1. IrCo₂Pt in P4/nmm, (100) face, 7.4 Å thick layer: DFT (r2SCAN) magnetization M 1.28 μ_B/atom
2. cobaltous oxide in P6₃mc, (101̄0) face, 9.3 Å thick layer: DFT-PBEsol (remark: not the ground state) magnetization M 1.05 μ_B/atom
3. FeRhCoGa in F4̄3m: hybrid DFT (HSE06) magnetization M 1.25 μ_B/atom
4. HfVS₂Se₂ in Cm, sheet, 2 monolayers: DFT (LDA) magnetization M 0.18 μ_B/atom
5. Zr₃VTe₈ in R3̄m, sheet, 1L: rVV10 magnetization M 0.14 μ_B/atom
6. Fe₃Al₂Ge in P6₃/mmc, (101̄0) face, 8.4 Å thick layer: HSEsol magnetization M 1.27 μ_B/atom
7. ZrTiSn in I4/mmm, (100) face, 7.9 Å thick layer: HISS (remark: doubtful) magnetization M 0.65 μ_B/atom
8. MnFeAl in P4/nmm: N12 magnetization M 0.61 μ_B/atom
9. ErRu₂Si₂ in I4/mmm: DFT-PBEsol magnetization M 0.54 μ_B/atom
10. Fe4CoGa in Cm: DFT (r2SCAN) magnetization M 2.06 μ_B/atom
11. ErCu₂Si₂ in I4/mmm: SOGGA magnetization M 0.50 μ_B/atom
12. MnHgTe₂ in R3̄m: HSEsol magnetization M 0.85 μ_B/atom
13. FeIr₄Zn, (110) film, ~8 Å thick, outermost Fe replaced by Os: DFT-PBEsol magnetization M 0.13 μ_B/atom
14. rutile molybdenum(IV) oxide in P4₂/mnm, (110) face, 9.8 Å thick layer: DFT-PBEsol magnetization M 0.27 μ_B/atom
15. AcCuTeO₆ in P312, (112̄0) face, 7.8 Å thick layer: r²SCAN+D3(BJ) magnetization M 0.07 μ_B/atom
16. RaIrPtO₆ in P312: hybrid DFT (HSE06) magnetization M 0.33 μ_B/atom
17. MnFeCoNi in P3m1, (11-20) surface, 6.1 Å film: DFT-PBEsol (remark: doubtful: the cells may differ in a second way, such as a distortion that only some of them made, so their differences needn't come from the stated change) magnetization M 1.74 μ_B/atom
18. manganese gallium oxide in C2/m: r²SCAN+rVV10 (remark: not the ground state) magnetization M 0.71 μ_B/atom
19. LaMoO₄ in I4₁/amd: DFT (r2SCAN) magnetization M 0.17 μ_B/atom
20. Co2Ni in I41/amd: PBEsol+SOC magnetization M 1.30 μ_B/atom
21. MnIr₄ in I4/m, (110) face, 12.7 Å thick layer: DFT (r2SCAN) (remark: not the ground state) magnetization M 0.75 μ_B/atom
22. Cs2MoOF5 in I4mm: r²SCAN+D3(BJ) magnetization M 0.11 μ_B/atom
23. MnAlSi in P4/nmm: optB86b-vdW magnetization M 0.53 μ_B/atom
24. TiCo₂Si, (110) film, ~8 Å thick, outermost Co replaced by Ni: SOGGA (remark: doubtful) magnetization M 0.22 μ_B/atom
25. Ru₂Ni₃Cu₂ in R3̄m, (112̄0) face, 6.5 Å thick layer: DFT-PBEsol magnetization M 0.27 μ_B/atom
26. potassium manganese trichloride in P4/mbm, (100) face, 6.9 Å thick layer: HSE03 (remark: not the ground state) magnetization M 1.00 μ_B/atom
27. dysprosium orthovanadate in I4₁/a, (001) face, 8.3 Å thick layer: DFT-PBEsol magnetization M 0.83 μ_B/atom
28. Ru₂IrO₆, (0001) film, film thickness ~8 Å, {111}-oriented with respect to the parent cubic axes, Se in place of the outermost O: rMS-RPBEl magnetization M 0.33 μ_B/atom
29. RhNi₃ in P6₃/mmc, (0001) face, 4.1 Å thick layer: v2-sregTM magnetization M 0.86 μ_B/atom
30. CoNi₃Cu₂ in Pmn2₁, (100) face, 4.9 Å thick layer: HSE03 magnetization M 0.78 μ_B/atom
31. CsCrTe₂ in C2/m: rMS-RPBEl magnetization M 0.75 μ_B/atom
32. TiAgIn, (11-20) film, ~9 Å thick, outermost Ag replaced by Mg: DFT (r2SCAN) magnetization M 0.46 μ_B/atom